Co$_{2}$ZrSi$_{2}$ [I4/mmm] | OFR2 | calculated energy gap: 0.0 eV
Ag$_{4}$ScMg [F$\bar{4}$3m] | HSE06 | calculated energy gap: 0.0 eV